crystal & space group & method & remark & mixing enthalpy with respect to P-62m Zr3Co2Sn3 and P-62m Zr3Ru2Sn3 [meV per atom] \\
\hline
Zr3CoRuSn3 & P-62c, hexagonal & BLYP & doubtful: it includes the strain energy of another functional's geometry & 3.940 \\